DFT results

Within PBEsol, CaAgCl6 (R-3m) is found to have an energy of formation of -0.99 eV/atom.
Within MS-PBEl, Cs2UO4 (Cmmm) is found to have an energy of formation of -2.48 eV/atom. Experimentally, Cs2UO4 (I4/mmm) has a formation enthalpy of -461 kcal/mol (298 K).
Zn6Te5Se (C2/m) was studied in SevenNet-0 (machine-learned potential), where its energy of formation equals -0.24 eV/atom.
MgGa2Se4 (P-42m) was studied in SCAN (remark: doubtful: it includes the strain energy of another functional's geometry), where its energy of formation equals -0.87 eV/atom.
UAgSi (P6_3/mmc) was studied in SCAN+rVV10, where its energy of formation equals 0.04 eV/atom.
HfZr2Pt4Bi4 (I-42m) was studied in PET-OMAD-S (machine-learned potential), where its energy of formation equals -0.64 eV/atom.
Within HSE06, CGe8Si3 (P3m1) (remark: doubtful: it includes the strain energy of another functional's geometry) is found to have an energy of formation of 0.28 eV/atom.
RhAgRu6 (P2/m) was studied in r²SCAN, where its energy of formation equals 0.24 eV/atom.
Within PBEsol, YSc3InN5 (Imm2) is found to have an energy of formation of -1.56 eV/atom.
InSnSb (P6_3mc) was studied in LDA (remark: doubtful: it includes the strain energy of another functional's geometry), where its energy of formation equals 0.00 eV/atom.
Within PBEsol, RhCo3Ni (Imm2) is found to have an energy of formation of 0.06 eV/atom.
BaNiGe2 (R-3m) was studied in TM (remark: doubtful: it includes the strain energy of another functional's geometry), where its energy of formation equals -0.54 eV/atom.